First-principles data

orthorhombic TaNbV (Imma, orthorhombic) by PBE -> longest V–neighbour distance in the first coordination sphere 2.613 Å
orthorhombic Zr2V3W4Mo (Cmm2, orthorhombic), ε_[010] = +2%, uniaxial by r²SCAN -> longest V–neighbour distance in the first coordination sphere 3.137 Å, strain averaged over the two transverse directions -0.591 %
ZnV2O6 (C2/m), +1.6% biaxial strain in the (100) plane by PBE (remark: doubtful: this method may have relaxed the cell to another structure than the given one) -> longest V–neighbour distance in the first coordination sphere 2.050 Å, out-of-plane strain ε_⊥ for the (100) orientation -1.146 %
orthorhombic VCuO4 (Imma, orthorhombic), ε_[001] = +1%, uniaxial by r²SCAN -> longest V–neighbour distance in the first coordination sphere 1.673 Å, strain averaged over the two transverse directions -0.044 %
orthorhombic W2MoVS8 (Pmm2, orthorhombic), ε_biax = -2% in the (010) plane by PBE+D3(BJ) -> longest V–neighbour distance in the first coordination sphere 2.352 Å, out-of-plane strain ε_⊥ for the (010) orientation 0.694 %
orthorhombic Nb3VO8 (Cmmm, orthorhombic), ε_[001] = -1.2%, uniaxial by r²SCAN -> longest V–neighbour distance in the first coordination sphere 2.060 Å, strain averaged over the two transverse directions 0.381 %
Zr2VRu3Si3 (Amm2) by PBEsol -> longest V–neighbour distance in the first coordination sphere 3.013 Å
orthorhombic NbVP2 (Imm2, orthorhombic), ε_biax = -1.5% in the (001) plane by PBE -> longest V–neighbour distance in the first coordination sphere 2.429 Å, out-of-plane strain ε_⊥ for the (001) orientation 1.460 %
orthorhombic VTaSi2 (Pmmm, orthorhombic), at a pressure of 20 GPa by LDA -> longest V–neighbour distance in the first coordination sphere 2.799 Å, (V − V_0)/V_0 -8.488 %
alpha-V2O5 (Pmmn), -1.2% biaxial strain in the (001) plane by r²SCAN -> longest V–neighbour distance in the first coordination sphere 2.023 Å, out-of-plane strain ε_⊥ for the (001) orientation 2.924 %
monoclinic Ti2VMoN4 (Cm, monoclinic), ε_biax = +1.2% in the (010) plane by PBE -> longest V–neighbour distance in the first coordination sphere 2.268 Å, out-of-plane strain ε_⊥ for the (010) orientation -0.796 %
monoclinic V2SeS (C2/m, monoclinic), ε_[010] = -2.25%, uniaxial by PBEsol -> longest V–neighbour distance in the first coordination sphere 2.747 Å, strain averaged over the two transverse directions 0.568 %
V2NbTa2C5 (Immm), -1.2% uniaxial strain along [010] by PBE -> longest V–neighbour distance in the first coordination sphere 2.188 Å, strain averaged over the two transverse directions 0.197 %
Ti3VB4 (Pm), +2% biaxial strain in the (001) plane by PBE -> longest V–neighbour distance in the first coordination sphere 2.314 Å, out-of-plane strain ε_⊥ for the (001) orientation -0.932 %
orthorhombic Nb2VN3 (Immm, orthorhombic) by PBEsol -> longest V–neighbour distance in the first coordination sphere 2.154 Å
orthorhombic ScZrTaV (Pmm2, orthorhombic) by PBEsol -> longest V–neighbour distance in the first coordination sphere 3.360 Å